With LDA, we obtain for RaAlO6I (space group P312) a directional harmonic mean hole mass ⟨1/mh*⟩⁻¹ of 1.952 m_0, a Hill shear modulus of 48.66 GPa, an aggregate Young's modulus Y (VRH) of 126.6 GPa, a second-order elastic constant C11 of 211.5 GPa and a second-order elastic constant C12 of 89.43 GPa.
With LDA, we obtain for Ti2Sn (space group P63/mmc) (pressure: 8 GPa) (remark: doubtful: the average over energy may be far from the value at the Fermi level itself, and can even change the other way) a DOS within ~0.2 eV of EF of 0.592 states/eV per atom.
Calculations on Ba5Se4Te (space group I4/m) with LDA (remark: doubtful) yield an electron effective mass m* of 0.41 m_0.
Calculations on Sc2Se3 (space group Immm) with HSE06 yield a calculated bandgap energy of 1.5 eV. In experiments on Sc2Se3 (Fddd), the band gap is 2.13 eV.
With r2SCAN, we obtain for InAl2PSb2 (space group Imm2) a volume per atom of 28 Å3/atom.
With WC, we obtain for AlNiP (space group P-6m2) (at the lattice parameters of MgNiP) a net spin moment of 0.0 Bohr magnetons per atom.
With MACE-MPA-0 (machine-learned potential), we obtain for ZrNi6Al (space group P4/mmm) (+3% biaxial strain parallel to (110)) a volume per atom of 13 Å3/atom.
With rVV10, we obtain for ordered PbS0.75Se0.75Te0.5 (space group P3m1) a ΔEf of -0.1 eV atom⁻¹.
With r2SCAN, we obtain for NbPd2Al (space group P4/mmm) (pressure: 4 GPa) a calculated bandgap energy of 0.0 eV.
Calculations on CaYCu4 (space group F-43m) with LDA yield a DOS within ~0.2 eV of EF of 0.597 states/eV per atom.
Calculations on FrK2TaO4 (space group I-42m) with HISS yield a Debye temperature from elastic wave velocities of 177.4 K.
Calculations on MnGe (space group P6/mmm) (at the lattice parameters of MnSn) with r2SCAN (remark: without LO-TO splitting) yield a highest-frequency Γ mode without LO–TO splitting of 289 cm⁻¹.
Calculations on PbS2 (space group Pa-3) with r2SCAN+rVV10 yield a ΔEf of -0.5 eV atom⁻¹.
Calculations on Na2SnZrSe2S2 (space group P2/m) with r2SCAN yield a maximum zone-centre phonon frequency ω_max of the modelled cell of 268.8 cm⁻¹ and a ΔH_mix relative to Na2SnZrSe4 (P2/m) and Na2SnZrS4 (P2/m) of 13.09 meV/atom.
Calculations on RuPdP (space group F-43m) with PBEsol+DMFT yield a largest lasting magnetic moment of any d shell in the paramagnetic regime of 0.083 Bohr magnetons, a largest instantaneous d-shell magnetic moment of 1.477 Bohr magnetons and a m*/m_band of 1.138.
Calculations on SnTe (space group P42/mmc) (at the lattice parameters of PtTe) with mTASK yield a calculated bandgap energy of 0.0 eV. As measured, unstrained SnTe (Fm-3m) has a band gap of 0.18 eV.
Calculations on InSnTe3 (space group P-31m) with r2SCAN+D3(BJ) yield a calculated smallest direct gap of 0.759 eV.
With r2SCAN, we obtain for ScAl3Si2O10 (space group Pnn2) a density ρ of 3.124 g/cm^3, a mean nearest-neighbour (NN) spacing of 1.714 Å, an a-axis lattice constant of 7.893 Å, a b of 8.008 Å, a unit cell dimension c of 5.753 Å and a mean Sc-site bond distance (CN = 6) of 2.069 Å.
Calculations on AuAlSeS (space group P-1) with rMS-RPBEl yield a volume per atom of 21 Å3/atom.
Calculations on Sr2IrPtGe6 (space group Amm2) with r2SCAN yield a ΔEf of -0.6 eV atom⁻¹.
With HISS, we obtain for SrBi2O4 (space group C2/m) (on the lattice of CaBi2O4) a calculated smallest direct gap of 3.474 eV.
With HSE06, we obtain for FeCo2Ga (space group Fm-3m) a min. optical phonon freq. at Γ (imag. as negative) of 180.8 cm⁻¹.
With r2SCAN, we obtain for NaLa2RuO6 (space group C2/m) (remark: not the ground state) a net spin moment of 0.3 Bohr magnetons per atom.
Calculations on Ni2VPO7 (space group Cm) with r2SCAN yield a min. optical phonon freq. at Γ (imag. as negative) of 132.1 cm⁻¹.